| crystal | space group | case | theory | calculated energy gap [eV] | measured |
|---|---|---|---|---|---|
| sodium beryllium arsenide (NaBeAs) | P6_3/mmc | - | r²SCAN+D3(BJ) | 1.67 | - |
| vanadium indium oxide (VInO2) | R-3m | - | r²SCAN+D3(BJ) | 0.00 | - |
| BaMg2Zn intermetallic | R3m | - | MS-PBEl | 0.00 | - |
| cubic MgZrF6 | - | - | HSE06 | 9.19 | - |
| rubidium sodium magnesium selenide (RbNaMgSe2) | I-4m2 | - | HSE06 | 2.90 | - |
| IrCuAl2 intermetallic | P6_3mc | - | LDA | 0.00 | - |
| copper indium aluminum oxide (CuInAl4O8) | F-43m | - | HSE06 | 1.63 | - |
| barium aluminum gallium oxide (Ba6AlGaO10) | I-42m | - | HISS | 0.00 | - |
| GaSb2O4Br | P4/mmm | - | TASK | 2.52 | - |
| LiLa2CuO2S2 | P-4m2 | under biaxial strain of -1.6% in the (100) plane | TASK | 2.93 | - |
| strontium platinum germanide (SrPtGe3) | I4mm | ε_[001] = +1.2%, uniaxial | r2SCAN | 0.00 | unstrained SrPtGe3 (BaNiSn3 type, I4mm): band gap 0 eV (a metal, no gap) |
| Cd3Mg4S6Se | R3m | - | DD-RSH-CAM | 3.69 | - |
| BaCaF2Br2 | P4mm | on the lattice of BaSrF2Br2 | HSE06 | 5.76 | - |
| HfSi2C3 | P3m1 | - | DD-RSH-CAM | 1.86 | - |
| magnesium platinum gold antimonide (Mg2PtAuSb2) | P-4m2 | - | HSE06 | 0.00 | - |
| calcium aluminum arsenide (Ca3Al2As4) | C2/c | under biaxial strain of +1.2% in the (010) plane | DSH | 1.93 | - |